With HSE06 on r²SCAN geometries, we obtain for heavily boron-doped β-Ga₂O₃ (C2/m) with dopants occupying 4.17% of the gallium sites (1.6×10²¹ atoms/cm³) (r2SCAN cell dimensions of the dopant-free crystal, periodic neutral dopants on 4-coordinate sites with O ligands, local point group m, spin-orbit effects excluded) (remark: not checked against measurements; another form is close in energy, and other methods may prefer it; other states lie between the host-like edges) a theoretical energy gap between the highest occupied and lowest unoccupied bands of the doped cell on the k-point mesh of 3.978 eV. Calculations on Zn(N(CH3)2) adsorbed on W(110) with RPBE//rev-vdW-DF2 (remark: the same calculation in rev-vdW-DF2 missed its lab check) yield a formation energy relative to Zn(s), CH₄(g), NH₃(g) and H₂(g) of 1.72 eV.